{"compound": "InN (P63mc) with S on 1.39% of the N sites (4.5×10²⁰ cm⁻³)", "system": "periodic array of neutral dopants, at the undoped r2SCAN lattice, no spin-orbit coupling", "method": "TASK on r²SCAN geometries", "remark": "the same calculation in HSE06 missed its lab check", "calculated energy gap change due to doping, between the band edges of host character [eV]": 0.010}
{"compound": "Si3Ge:Al (P-4m2, [Al] = 1.9×10²⁰ cm⁻³, 0.521% of Si sites)", "system": "ordered alloy, periodic neutral dopants, site beside 2 Si and 2 Ge, undoped r2SCAN lattice, site symmetry mm2, no SOC", "method": "r2SCAN meta-GGA", "remark": "the same calculation in HSE06 missed its lab check; another form is close in energy, and other methods may prefer it", "calculated energy gap change due to doping, between the band edges of host character [eV]": -0.029}
{"compound": "Re-doped HfS2 (P3̅m1), 2.08% Re_Hf, 3.1×10²⁰ cm⁻³", "system": "layered bulk, neutral dopants in a periodic supercell, undoped r2SCAN+rVV10 lattice parameters, without SOC", "method": "TASK on r²SCAN+rVV10 geometries", "remark": "not checked against measurements; other states lie between the host-like edges", "calculated energy gap change due to doping, between the band edges of host character [eV]": -0.045}
{"compound": "wurtzite-structure CdS (P6₃mc) with an Cl concentration of 1.2×10²¹ cm⁻³, i.e. 6.25% of the S replaced", "system": "periodically repeated neutral impurity, at the pure host's r2SCAN+rVV10 lattice constants, SOC not included", "method": "HSE06 on r²SCAN geometries", "remark": "this method missed its lab check", "calculated energy gap change due to doping, between the band edges of host character [eV]": -0.203}
{"compound": "hexagonal 2H-MoS2 (P63/mmc) with S sites 1% occupied by Sb (3.7×10²⁰ dopants/cm³)", "system": "layered bulk, neutral dopants in a periodic supercell, undoped r2SCAN+rVV10 lattice parameters, without SOC", "method": "TASK on r²SCAN+rVV10 geometries", "remark": "the same calculation in HSE06 missed its lab check; the band edge that is followed isn't the host's outermost in this method", "calculated energy gap change due to doping, between the band edges of host character [eV]": -0.046}
{"compound": "GaN in the P63mc structure containing 6.1×10²⁰ phosphorus impurities per cubic centimeter on 1.39% of the nitrogen lattice positions", "system": "neutral dopants on a regular lattice, r2SCAN cell of the dopant-free crystal, SOC off", "method": "r2SCAN meta-GGA", "remark": "the same calculation in HSE06 missed its lab check; other states lie between the host-like edges", "calculated energy gap change due to doping, between the band edges of host character [eV]": -0.004}
{"compound": "ZnO in the P63mc structure containing 5.9×10²⁰ calcium impurities per cubic centimeter on 1.39% of the zinc lattice positions", "system": "neutral dopants on a regular lattice, r2SCAN cell of the dopant-free crystal, SOC off", "method": "r2SCAN meta-GGA", "remark": "the same calculation in HSE06 missed its lab check", "calculated energy gap change due to doping, between the band edges of host character [eV]": 0.044}
{"compound": "CdSe:Al (wurtzite, P6₃mc) with Al replacing 2.78% of the Cd atoms (4.9×10²⁰ cm⁻³)", "system": "periodically repeated neutral impurity, at the pure host's r2SCAN+rVV10 lattice constants, SOC not included", "method": "LAK on r²SCAN geometries", "remark": "the same calculation in HSE06 missed its lab check", "calculated energy gap change due to doping, between the band edges of host character [eV]": -0.024}